{"formula": "tetragonal CaLaPd₅Sb₂", "sg": "P4/mmm", "xc": "r²SCAN", "bare intraband plasma frequency ħω_p [eV]": 3.66, "minimum unscreened ħω_p over polarizations [eV]": 3.50, "lowest plasmon excitation energy [eV]": 11.08, "Q_LSP (−ε′/ε″) at 633 nm": 0.18, "fraction of incident sunlight absorbed by an opaque specimen [%]": 42, "visible transmittance T_vis at a film thickness of 10 nm [%]": 30}
{"formula": "Mg4AuGa", "sg": "P4/mmm", "xc": "r²SCAN", "wavelength of the dip in R(λ) [nm]": 520, "reflectance at the dip [%]": 46}
{"formula": "monoclinic K₄BeF₆", "sg": "Cc", "xc": "r²SCAN", "average Bader volume of K [Å³]": 19.2, "average Bader volume of Be [Å³]": 1.3, "average Bader volume of F [Å³]": 16.9}
{"formula": "tetragonal Ba₂Sr₄Bi₃O₂", "sg": "I4/mmm", "xc": "r²SCAN+rVV10", "bandwidth of hyperbolic dispersion [eV]": 0.00, "interband ε2 averaged over 800–2500 nm": 4.7}
{"formula": "monoclinic Ba₅RhAu", "sg": "C2/c", "xc": "r²SCAN", "plasma frequency [eV]": 1.25, "Fermi-surface rms average of vF [×10⁵ m/s]": 2.40, "electrical resistivity times electron MFP [×10⁻¹⁶ Ω m²]": 80.7, "lowest Drude plasma frequency [eV]": 1.18, "Drude plasma energy (maximum over directions) [eV]": 1.30, "resistivity × MFP along the best axis [×10⁻¹⁶ Ω m²]": 75.7}
{"formula": "monoclinic CaYCuTe₃", "sg": "P2₁/m", "xc": "r²SCAN+rVV10", "average Bader volume of Ca [Å³]": 15.1, "average Bader volume of Y [Å³]": 16.0, "average Bader volume of Cu [Å³]": 15.4, "average Bader volume of Te [Å³]": 42.5}
{"formula": "Cu2HgSnTe3Se", "sg": "Cm", "xc": "HSE06", "calculated Eg (direct) [eV]": 0.35, "calculated E_gap with SO coupling [eV]": 0.14, "calculated direct gap Eg,dir with spin-orbit coupling included [eV]": 0.19}
{"formula": "monoclinic Na₃Tb₂ScTe₆", "sg": "C2/m", "xc": "r²SCAN+rVV10", "hole effective mass along the a axis [mₑ]": 0.34, "hole mass along the b-axis [mₑ]": 0.35, "hole effective mass perpendicular to the ab plane [mₑ]": 2.5}
{"formula": "triclinic C₃₀H₂₂N₄O₈", "sg": "P-1", "xc": "r²SCAN+SOC", "energy separation of the spin-split valence bands [meV]": 0.00, "spin-splitting parameter α of the valence band [eV Å]": 0.00, "conduction-band spin splitting [meV]": 0.00, "spin-splitting coefficient α for conduction electrons [eV Å]": 0.00}
{"formula": "MnSb2O6Te", "sg": "C2/c", "xc": "r²SCAN+U", "separation of the two highest valence bands in the VBM spin channel [eV]": 0.00}
{"formula": "cubic perovskite TlMgF₃", "xc": "r²SCAN", "rigidity modulus [GPa]": 42.3, "Young modulus [GPa]": 108, "transverse contraction ratio": 0.28, "volumetric mass density [g cm⁻³]": 6.98, "incompressibility K [GPa]": 80.4, "universal elastic anisotropy (AU)": 0.10}
{"formula": "K6PtF12", "sg": "R-3", "xc": "r²SCAN", "total DOS at the Fermi energy calculated with SOC [per eV per atom]": 0.98, "SOC-corrected cohesive energy [eV/atom]": 3.43}
{"formula": "rhombohedral Fr₃Cu₃Sb₂", "sg": "R-3m", "xc": "r²SCAN+rVV10", "modulus of the antimony nuclear quadrupole coupling e²Qq/h [MHz]": 1.05, "highest nuclear quadrupole resonance frequency of antimony [MHz]": 0.315}
{"formula": "KCu3O(SO4)2Cl", "sg": "Pnma", "experiment": "KCu3O(SO4)2Cl (kamchatkite, Pna21): refractive index 1.759 (at 589 nm, greatest principal value)", "xc": "r²SCAN shifted to the HSE06 gap", "long-wavelength limit of the optical refractive index n∞": 1.74, "high-frequency dielectric constant": 3.04, "refractive index at 589 nm": 1.79, "static electronic birefringence": 0.063, "Δn(589 nm)": 0.065, "Abbe number (νd)": 21}
{"formula": "monoclinic Zn₃Al₄Cr₂O₁₂", "sg": "C2/m", "xc": "HSE06", "maximum absolute site-projected moment within Cr spheres [μB]": 2.47}
{"formula": "triclinic AuRu(SO₄)₂", "sg": "P-1", "xc": "r²SCAN", "single-crystal elastic constant C24 [GPa]": -2.9, "single-crystal elastic constant C25 [GPa]": 12.7, "single-crystal elastic constant C26 [GPa]": -26.7, "single-crystal elastic constant C34 [GPa]": -18.8, "single-crystal elastic constant C35 [GPa]": 40.5, "single-crystal elastic constant C36 [GPa]": -24.5}
{"formula": "monoclinic Rb₂Tl₃InCl₆", "sg": "C2/m", "xc": "r²SCAN+rVV10", "hole mass along the b-axis [mₑ]": 0.49, "effective hole mass along the crystallographic c axis [mₑ]": 0.55, "effective mass of holes normal to the (100) plane [mₑ]": 44}
{"formula": "hexagonal BaPt₃Ga₂", "sg": "P6/mmm", "xc": "r²SCAN", "average net Bader charge per Ba atom [e]": 1.32, "average net Bader charge per Pt atom [e]": -0.84, "average net Bader charge per Ga atom [e]": 0.59}
{"formula": "trigonal BaYAu₂Ge₂", "sg": "P-3m1", "xc": "r²SCAN", "intensity reflection coefficient at 450 nm [%]": 39, "intensity reflection coefficient at 550 nm [%]": 49, "intensity reflection coefficient at 633 nm [%]": 54, "intensity reflection coefficient at 650 nm [%]": 53}
{"formula": "Ta4NiSi", "sg": "P4/mcc", "xc": "r²SCAN", "N_5d(EF) of Ta in states/(eV·Ta atom)": 0.82, "N_3d(EF) of Ni in states/(eV·Ni atom)": 0.41, "N_3p(EF) of Si in states/(eV·Si atom)": 0.042}
{"formula": "tetragonal CaBe₂Ge₂", "sg": "P4/nmm", "xc": "r²SCAN", "real permittivity ε′ at 633 nm": 6.3, "optical dielectric constant (imaginary part, 633 nm)": 8.6}
{"formula": "orthorhombic Mg₂Zn₅Ga₃", "sg": "Ibam", "xc": "r²SCAN", "average Bader volume of Mg [Å³]": 7.4, "average Bader volume of Zn [Å³]": 18.1, "average Bader volume of Ga [Å³]": 22.0}
{"formula": "cubic Ni₂MnSi", "sg": "Fm-3m", "xc": "r²SCAN", "intensity reflection coefficient at 450 nm [%]": 38, "intensity reflection coefficient at 550 nm [%]": 43, "intensity reflection coefficient at 633 nm [%]": 33, "intensity reflection coefficient at 650 nm [%]": 33}
{"formula": "MnSbTe", "sg": "P21/c", "xc": "r²SCAN+rVV10", "average net Bader charge per Mn atom [e]": 0.81, "average net Bader charge per Sb atom [e]": -0.21, "average net Bader charge per Te atom [e]": -0.60}